Simulation summary

| Formula | Symmetry | System | Theory | Remark | Result |
|---|---|---|---|---|---|
| m-hafnium(IV) oxide | - | C_O–Nb_Hf complex, charge -2, spin 1/2, on the O site with 4 Hf at a mean 2.20 Å, about C1 symmetry, nucleus: O with 3 Hf at 2.12 to 2.22 Å and 1 Nb at 2.22 Å, 2.22 Å from the atom with the most spin | r2SCAN on HSE06 geometries | in a test radical the isotropic part was over 25% off the all-electron value | isotropic hyperfine parameter a for ¹⁷O -6.28 MHz; anisotropic ¹⁷O hyperfine coupling constant b (A∥ = a + 2b) -3.78 MHz |
| alpha-quartz SiO2 | P3221 | C on Si's site next to Hf on Si's site, in its lowest form at each charge | HSE06 | not checked against measurements | defect relaxation volume for q = 0 -6.0 Å^3; strain derivative of the formation energy in charge state 0 under tensile biaxial strain in the (001) plane 16 meV/%; minimum ∂E_form/∂ε over orientations, uniaxial tension along [100] with lateral relaxation, charge state 0 -41 meV/%; rate of change of the formation energy with uniaxial-stress tensile strain along [100], q = 0, highest value over orientations 80 meV/% |